First-principles data

[PBEsol on HSE06 geometries] 4H-SiC (space group P6_3mc), Nb-on-Si substitution (Nb_Si), 4H polytype, charge -1, spin 1, on the quasi-cubic site of Si, about C3v symmetry, nucleus: C with 4 Si at 1.88 Å, 4.24 Å from the atom with the most spin, mean of 6 alike: isotropic ¹³C hyperfine coupling constant = 7.48 MHz, anisotropic ¹³C HFC A_aniso (A∥ = A_iso + 2A_aniso) = 0.45 MHz, ∫(ρ↑ − ρ↓) dV over the atom's Voronoi cell = 0.011 electrons
[r2SCAN+rVV10] clean (111) surface of rhodium, Si atom (in SiH; bonded to H, and to 3 Rh of the surface) of the adsorbed product of the step SiH2Cl* → SiH2* + Cl* (earlier: SiH2Cl2 dissociates at its bond to Cl), at a coverage of 1.01/nm² (remark: the product may have lower forms): bond length d(Si-H) = 1.49 angstrom, shortest adsorbate–surface Si–Rh distance = 2.28 angstrom, Si-Rh bond length to surface (max) = 2.29 angstrom, height above the topmost non-hydrogen atom of the adsorbate-free surface = 1.7 angstrom
[r2SCAN with a full core hole] a-In–Ga–Zn–O with cation ratio In:Ga:Zn = 3:2:1, O atom (neighbours Ga at 1.86 Å (which has 5 O), In at 2.10 Å (6 O), In at 2.12 Å (6 O)), no defects, quench #7, broadening = 1 eV, energy calibrated to expt. ZnO peak (remark: such values missed their lab check; a learned potential made the glass): oxygen K-edge photoabsorption onset (defined by σ reaching 0.25 Mb) = 531.93 eV, E_centroid (O K-edge XAS, 528–548 eV) = 538.61 eV, O K-edge XANES peak energy (peak 1 of 3) = 533.4 eV, E_peak (O K-edge XAS, 2nd of 3 peaks) = 534.7 eV, O K-edge XANES peak position (peak 3 of 3) = 540.0 eV
[ωB97M-V/SMD//B3LYP-D4 with no outer waters] aqueous equilibrium [Ce(H2O)9]⁴⁺ + C5H7O2⁻ ⇌ [Ce(C5H7O2)(H2O)6]³⁺ + 3 H2O, ligand, in any protonation state: acetylacetonate (remark: this method missed its lab check; the method's mean absolute error on like measurements is 9.3 log units): log K for binding at 25 °C = 27.1, standard Gibbs free energy of reaction at 25 °C = -154.9 kJ/mol
[r2SCAN+rVV10] tetragonal (P42/nmc) HfO2 with Al on 6.25% of the cation sites and H on 3.12% of the anion sites, stress-free, one quasi-random Hf30Al2O62H2 cell: average volume per cation = 32.73 Å^3
[r2SCAN+rVV10] amorphous phase of TiSi2O6, one CO2 molecule, at one cell's bottleneck, in a ring of 7 Si and 7 O atoms, centred 1.74 Å from the nearest atom of the undisturbed glass, closest contact C to O 2.56 Å, at the transition state (remark: a learned potential made the glass; for the intact gas, which may also react with the glass): harmonic vibrational frequency of the guest's highest mode with the glass atoms frozen = 2410 cm⁻¹, harmonic vibrational frequency of the guest's 2nd highest mode with the glass atoms frozen = 1350 cm⁻¹, harmonic vibrational frequency of the guest's 3rd highest mode with the glass atoms frozen = 630 cm⁻¹, 4th highest harmonic frequency of the guest (host atoms fixed) = 620 cm⁻¹, 5th highest harmonic frequency of the guest (host atoms fixed) = 260 cm⁻¹, 6th highest harmonic frequency of the guest (host atoms fixed) = 230 cm⁻¹
[HSE06-D3(BJ)//r2SCAN+rVV10] InN (000-1) surface, 2×2, In adatoms, otherwise adsorbate-free, reaction SiH4(g) → SiH3* + H* (dissociative adsorption; SiH3 goes to the N rest atom and H to the In adatom) at an adatom and the nearest rest atom (bare In and bare N), lateral cell area of 1.30 nm² (remark: not checked against measurements): binding energy before reaction (negative if bound) = -1.00 eV, reaction energy relative to the separated reactants = -3.61 eV
[harmonic transition-state theory on r2SCAN+rVV10//rev-vdW-DF2] Si2H6 decomposition (Si2H6* → 2 SiH3*) on Si-terminated NbSi2(10-12) predosed with 3.9 N(CH3)2 per nm², lateral cell area: 1.53 nm² (remark: the same calculation in rev-vdW-DF2 missed its lab check on clean surfaces' barriers; the layer rearranges into a higher form than its reference, and a lower one may exist; an adsorbed state may be short-lived; an earlier saddle may be higher): log10 of the rate constant of the forward reaction in s⁻¹ at 200 °C = 12.0, log10 of the rate constant of the forward reaction in s⁻¹ at 300 °C = 12.0, log10 of the rate constant of the forward reaction in s⁻¹ at 400 °C = 11.9